{"formula": "NbRuSi", "sg": "P-62m", "xc": "DFT-r2SCAN", "density of states within about 0.2 eV of the Fermi energy [states/eV per atom]": 0.699}
{"formula": "tetragonal Cs2 F6 Rb1 Ru1", "sg": "#87", "xc": "v2-sregTM", "density of states within about 0.2 eV of the Fermi energy [states/eV per atom]": 0.820, "spin polarization P close to the Fermi level [%]": -100, "largest on-site spin moment [Bohr magnetons]": 0.821}
{"formula": "rhombohedral Cu1 F6 Mo1", "sg": "#148", "xc": "AM05", "density of states within about 0.2 eV of the Fermi energy [states/eV per atom]": 0.766, "spin polarization P close to the Fermi level [%]": 100, "largest on-site spin moment [Bohr magnetons]": 0.951}
{"formula": "Ba5In", "sg": "P4/mmm", "case": "+2% uniaxial strain along [100]", "xc": "v2-sregTM", "density of states within about 0.2 eV of the Fermi energy [states/eV per atom]": 1.587}
{"formula": "orthorhombic C2 Pb1 Si1", "sg": "#25", "xc": "rev-vdW-DF2", "density of states within about 0.2 eV of the Fermi energy [states/eV per atom]": 0.334}
{"formula": "trigonal S2 Se4 Ti1 Zr2", "sg": "#156", "xc": "rev-vdW-DF2", "density of states within about 0.2 eV of the Fermi energy [states/eV per atom]": 0.163}
{"formula": "hexagonal Ga1 Ni1 Sc1", "sg": "#189", "case": "on the lattice of ScPdGa", "xc": "DFT-PBEsol", "density of states within about 0.2 eV of the Fermi energy [states/eV per atom]": 0.780}
{"formula": "orthorhombic Cd2 Cu2 S1 Se3", "sg": "#65", "case": "on the lattice of Cu2Ge2SSe3", "xc": "DFT-HSE06", "density of states within about 0.2 eV of the Fermi energy [states/eV per atom]": 0.336}
{"formula": "cubic La1 Ru1 Zn4", "sg": "#216", "xc": "MS2", "density of states within about 0.2 eV of the Fermi energy [states/eV per atom]": 0.529}
{"formula": "tetragonal Mg5 Pd4 Pt1", "sg": "#123", "xc": "WC", "remark": "doubtful", "density of states within about 0.2 eV of the Fermi energy [states/eV per atom]": 0.273}
{"formula": "tetragonal Al2 Fe1 Ni1", "sg": "#123", "xc": "MS0", "density of states within about 0.2 eV of the Fermi energy [states/eV per atom]": 0.358, "⟨vF⟩ [10⁵ m/s]": 4.782}
{"formula": "NiCu2In3", "sg": "P3m1", "xc": "v2-sregTM", "density of states within about 0.2 eV of the Fermi energy [states/eV per atom]": 0.342}
{"formula": "orthorhombic La2 Os1 Rh1 Si4", "sg": "#38", "xc": "DFT-r2SCAN", "density of states within about 0.2 eV of the Fermi energy [states/eV per atom]": 0.405}
{"formula": "ZrIr3Ge2Si2", "sg": "Pm", "xc": "HSE03+SOC", "density of states within about 0.2 eV of the Fermi energy [states/eV per atom]": 0.351}
{"formula": "tetragonal As1 Au3 Ba2 Pb4", "sg": "#115", "case": "on the lattice of Ba2Au3Sn4As", "xc": "DFT-r2SCAN", "density of states within about 0.2 eV of the Fermi energy [states/eV per atom]": 0.394}
{"formula": "orthorhombic Ge3 Ni1 Pd3 Ti2", "sg": "#38", "case": "+3% biaxial strain in the (001) plane", "xc": "rev-vdW-DF2", "density of states within about 0.2 eV of the Fermi energy [states/eV per atom]": 1.011}
{"formula": "orthorhombic Co1 Ir2 W1", "sg": "#38", "xc": "HSE12s", "density of states within about 0.2 eV of the Fermi energy [states/eV per atom]": 0.339, "spin polarization P close to the Fermi level [%]": 45.42, "largest on-site spin moment [Bohr magnetons]": 2.463}
{"formula": "orthorhombic Ga3 Sc2", "sg": "#71", "xc": "optPBE-vdW", "density of states within about 0.2 eV of the Fermi energy [states/eV per atom]": 0.765}
{"formula": "tetragonal Co1 Ir1 Mo4 Si2", "sg": "#115", "xc": "v2-sregTM", "density of states within about 0.2 eV of the Fermi energy [states/eV per atom]": 0.593, "spin polarization P close to the Fermi level [%]": 57.90, "largest on-site spin moment [Bohr magnetons]": 1.166}
{"formula": "tetragonal Mn1 Ti1 W2", "sg": "#129", "xc": "DFT (LDA)", "density of states within about 0.2 eV of the Fermi energy [states/eV per atom]": 0.597}
{"formula": "tetragonal Al2 Zn5", "sg": "#139", "case": "at 2.5 GPa", "xc": "DFT-HSE06", "density of states within about 0.2 eV of the Fermi energy [states/eV per atom]": 0.224}
{"formula": "cubic Ba2 Mg1 Mn1 O6", "sg": "#225", "xc": "DFT-r2SCAN", "density of states within about 0.2 eV of the Fermi energy [states/eV per atom]": 0.861, "spin polarization P close to the Fermi level [%]": 98.99, "largest on-site spin moment [Bohr magnetons]": 2.317}
{"formula": "monoclinic Co1 Sc5", "sg": "#12", "case": "-0.5% biaxial strain in the (001) plane", "xc": "GAM", "density of states within about 0.2 eV of the Fermi energy [states/eV per atom]": 1.347}
{"formula": "tetragonal Cu1 Mg1 Se4 Zn2", "sg": "#121", "case": "+2% uniaxial strain along [100], other dimensions held", "xc": "DFT-PBEsol", "density of states within about 0.2 eV of the Fermi energy [states/eV per atom]": 0.634, "strain energy Es [meV/atom]": 1.962, "uniaxial stress (tension positive) [GPa]": 1.374}
{"formula": "tetragonal Au1 Ca1 Ga2 Pd1", "sg": "#119", "case": "at 2.5 GPa", "xc": "DFT (LDA)", "density of states within about 0.2 eV of the Fermi energy [states/eV per atom]": 0.459}
{"formula": "Co2Pt4AuNi", "sg": "P4mm", "xc": "MS1", "density of states within about 0.2 eV of the Fermi energy [states/eV per atom]": 0.672, "spin polarization P close to the Fermi level [%]": -42.50, "largest on-site spin moment [Bohr magnetons]": 2.133}
{"formula": "cubic Co1 Ru7", "sg": "#225", "case": "+1.6% biaxial strain in the (001) plane", "xc": "WC", "density of states within about 0.2 eV of the Fermi energy [states/eV per atom]": 1.107}
{"formula": "trigonal In2 Ni3", "sg": "#164", "xc": "WC", "density of states within about 0.2 eV of the Fermi energy [states/eV per atom]": 0.815}
{"formula": "Pt2Ni3Pb4", "sg": "P3m1", "xc": "HSEsol", "density of states within about 0.2 eV of the Fermi energy [states/eV per atom]": 0.357}
{"formula": "Mo2GaC MAX phase", "case": "-2.4% uniaxial strain along [0001]", "xc": "LDA (VWN)", "density of states within about 0.2 eV of the Fermi energy [states/eV per atom]": 0.571}
{"formula": "tetragonal Al4 In1 Pt5", "sg": "#123", "xc": "r²SCAN+rVV10", "density of states within about 0.2 eV of the Fermi energy [states/eV per atom]": 0.278}
{"formula": "tetragonal Co2 Cu1 In2", "sg": "#139", "case": "-2.4% uniaxial strain along [100]", "xc": "PBEsol+SOC", "density of states within about 0.2 eV of the Fermi energy [states/eV per atom]": 0.850, "largest on-site spin moment [Bohr magnetons]": 1.479, "magnitude of the largest atomic orbital magnetic moment [Bohr magnetons]": 0.073}